Simulation summary

Formula	Case	Functional	Transition-state interatomic distance of the H–H bond made in the reaction [Å]	TS bond length of the B–H bond that is cleaved [Å]	TS bond length of the Si–H bond that is cleaved [Å]	Lower bound on the imaginary vibrational wavenumber of the transition state [cm⁻¹]
otherwise H-covered Si(001)-2×1 with unrebonded SB steps	reaction BH2* + H* → BH* + H2(g) (elimination from an adsorbed fragment; the group's H leaves with the other site's H) at two neighbouring atoms of a step's edge (Si-BH2 and Si-H), 4.73 nm² cell	r²SCAN+rVV10	0.81	2.00	2.17	401